DFT results

According to DD-r2SCAN, a fluorine–fluorine defect pair (F_i–F_O) in indium gallium zinc oxide [P2/m] (with its cations ordered, in its lowest form at each charge) (remark: the supercell may bias an open shell's anisotropy; not checked against measurements) has a dΔE_f/dε for (001) in-plane biaxial strain (positive in tension), q = +2, ε_F = 0 at the VBM of -107 meV/% and a dE_f/dε (uniaxial stress ∥ [100], tensile ε > 0, q = +2, E_F = E_VBM) of -45 meV/%.